A neutral B interstitial in SrNb5O8 (space group P4/m) (28-atom cell) was studied in OFR2, where its density of states within about 0.4 eV of the Fermi level equals 0.194 states/eV per atom.
Within PBEsol, orthorhombic C2Ge5Si8Sn (space group Fmm2, No. 42) is found to have a density of states within about 0.4 eV of the Fermi level of 0.168 states/eV per atom and an energy of mixing from Si4CGe3 and Si4CSn3 in the P-4m2 structure of 14.16 meV/atom.
monoclinic BiNb5 (space group C2/m, No. 12) was studied in r²SCAN, where its density of states within about 0.4 eV of the Fermi level equals 0.761 states/eV per atom.
Within HSE03, orthorhombic Ni5Sn3 (space group Cmmm, No. 65) is found to have a density of states within about 0.4 eV of the Fermi level of 0.368 states/eV per atom.
An Ag-on-Pd substitution in delta-Al3Pd2 (with 8.33% silver) was studied in r2SCAN-L, where its density of states within about 0.4 eV of the Fermi level equals 0.236 states/eV per atom.
AlB2-type B2Ti (space group P6/mmm, No. 191) was studied in r2SCAN-L, where its density of states within about 0.4 eV of the Fermi level equals 0.142 states/eV per atom.
A S-on-O substitution (4-fold site) in orthorhombic O2Pb (space group Pnma, No. 62) (with 6.25% sulfur) was studied in HSE06 (remark: doubtful: the average over energy may be far from the value at the Fermi level itself, and can even change the other way), where its density of states within about 0.4 eV of the Fermi level equals 0.096 states/eV per atom.
Within r²SCAN, a neutral Mg vacancy in Mg2MnAu9 (space group P4/mmm) (24-atom cell) is found to have a density of states within about 0.4 eV of the Fermi level of 0.323 states/eV per atom, a spin polarisation near the Fermi level of -9.97 %, a net spin moment of the cell of 9.502 μB and a largest spin moment on one atom of 4.537 μB.
Within AM05, a neutral Cu vacancy in ScCu2Al3 (space group P6/mmm) (36-atom cell) is found to have a density of states within about 0.4 eV of the Fermi level of 0.317 states/eV per atom.
Within r²SCAN, a neutral F vacancy in Li2WF6 (space group P-31m) (27-atom cell) is found to have a density of states within about 0.4 eV of the Fermi level of 0.820 states/eV per atom.
Within r²SCAN, monoclinic ordered Sn0.4Ge0.6 (space group Cm, No. 8) is found to have a density of states within about 0.4 eV of the Fermi level of 0.066 states/eV per atom.
Within PBEsol+SOC, a Ta-on-Sc substitution in tetragonal Pt2RhSc (space group P4/mmm, No. 123) (1 out of 8) is found to have a density of states within about 0.4 eV of the Fermi level of 0.753 states/eV per atom.
Within HSE06, tetragonal N4TaTi4 (space group I4/m, No. 87) is found to have a density of states within about 0.4 eV of the Fermi level of 0.296 states/eV per atom.
Within vdW-DF, a Bi-on-Ge substitution in trigonal Cu2GeSe3 (space group P31m, No. 157) (1 out of 6) is found to have a density of states within about 0.4 eV of the Fermi level of 0.403 states/eV per atom.
A neutral O vacancy in Zr4O (space group Pm-3m) (40-atom cell) was studied in PBEsol, where its density of states within about 0.4 eV of the Fermi level equals 0.891 states/eV per atom.
A neutral Ni vacancy defect in cubic InNi4Y (space group F-43m, No. 216) (periodic cell with 24 atoms) was studied in r²SCAN, where its density of states within about 0.4 eV of the Fermi level equals 0.778 states/eV per atom.
Within HSEsol+SOC, LaAuGa2 (space group Cmcm) is found to have a density of states within about 0.4 eV of the Fermi level of 0.257 states/eV per atom.
Within PBEsol, cubic Co4Ge3Mn8Si (space group P-43m, No. 215) is found to have a density of states within about 0.4 eV of the Fermi level of 0.763 states/eV per atom, a spin polarisation near the Fermi level of 64.61 % and a largest spin moment on one atom of 2.790 μB.
Neutral antisite W on the Al sublattice in hexagonal AlC2Nb2W (space group P63mc, No. 186) (periodic cell with 48 atoms) was studied in PBEsol, where its density of states within about 0.4 eV of the Fermi level equals 0.406 states/eV per atom.
Within r2SCAN+rVV10, a Ga-on-Pt substitution (next to 4 Cu and 8 Pt) in tetragonal CuPt6W (space group P4/mmm, No. 123) (1 out of 24) is found to have a density of states within about 0.4 eV of the Fermi level of 0.534 states/eV per atom.
Within HSE06, Mg5Sb (space group Cmmm) is found to have a density of states within about 0.4 eV of the Fermi level of 0.346 states/eV per atom.
Within mBEEF, hexagonal Mo2S8WZr (space group P-6m2, No. 187) (remark: doubtful: the cell's symmetry or starting geometry may have kept it from a lower structure) is found to have a density of states within about 0.4 eV of the Fermi level of 0.135 states/eV per atom.
monoclinic La3Pt8Y (space group Cm, No. 8) was studied in PBEsol, where its density of states within about 0.4 eV of the Fermi level equals 0.496 states/eV per atom.
A neutral Mo vacancy defect in cubic MoNi7 (space group Fm-3m, No. 225) (periodic cell with 32 atoms) was studied in HSE06, where its density of states within about 0.4 eV of the Fermi level equals 0.404 states/eV per atom, its spin polarisation near the Fermi level equals 2.09 %, its net spin moment of the cell equals 15.21 μB and its largest spin moment on one atom equals 1.252 μB.
Within SOGGA11, neutral antisite C on the Ge sublattice (site 3 of 6) in monoclinic C3Ge6Si5 (space group Cm, No. 8) (periodic cell with 28 atoms) is found to have a density of states within about 0.4 eV of the Fermi level of 0.099 states/eV per atom.
An Ag-on-Au substitution (next to 12 Au) in cubic Au7Pd (space group Fm-3m, No. 225) (with 14.3% silver) was studied in PBEsol, where its density of states within about 0.4 eV of the Fermi level equals 0.314 states/eV per atom.
Neutral interstitial O in orthorhombic AsMgRu (space group Pnma, No. 62) (periodic cell with 24 atoms) was studied in r2SCAN-L, where its density of states within about 0.4 eV of the Fermi level equals 0.424 states/eV per atom.
cubic GeHf (space group Fm-3m, No. 225) was studied in HLE17, where its density of states within about 0.4 eV of the Fermi level equals 0.259 states/eV per atom.
G-phase Al16Ni7Ti6 was studied in LDA (VWN), where its density of states within about 0.4 eV of the Fermi level equals 0.441 states/eV per atom.
A neutral Co vacancy in PrCo2Si2 (space group I4/mmm) (25-atom cell) was studied in PBEsol, where its density of states within about 0.4 eV of the Fermi level equals 1.779 states/eV per atom, its spin polarisation near the Fermi level equals 58.05 %, its net spin moment of the cell equals 8.744 μB and its largest spin moment on one atom equals 1.865 μB.
A Li-on-In substitution in β-W-type InNb3 (1 out of 8) was studied in PBEsol, where its density of states within about 0.4 eV of the Fermi level equals 1.309 states/eV per atom.
Within PBEsol, orthorhombic GeNi8SiY2 (space group Immm, No. 71) is found to have a density of states within about 0.4 eV of the Fermi level of 0.647 states/eV per atom and an energy of mixing from YNi4Si and YNi4Ge in the Cmmm structure of -0.068 meV/atom.